Computed values

Compound, Space group, Functional, Cell volume per atom [Å3/atom]
Rb6HgF12, "R-3, #148", r2SCAN meta-GGA, 22
InUCl6, "R-3, #148", r2SCAN+U, 33
EuNiF5, "C2/c, #15", r2SCAN+U, 15
VMoGe4, C2/m, r2SCAN meta-GGA, 15
Mg4Rh2In5, "P2/m, #10", r2SCAN meta-GGA, 21
Li2AgBiI6, R3, r2SCAN+rVV10, 34
RhPtAgSn, "F-43m, #216", r2SCAN meta-GGA, 16
Ni2AuSi4, "R-3m, #166", r2SCAN meta-GGA, 14
Sr2Pd4ZnIn3, "P-4m2, #115", r2SCAN meta-GGA, 23
Y2PtCuGa4, "Amm2, #38", r2SCAN meta-GGA, 18
Cu2ScSe3, "C2/m, #12", r2SCAN meta-GGA, 21
Mg2ZnGa2, "Amm2, #38", r2SCAN meta-GGA, 18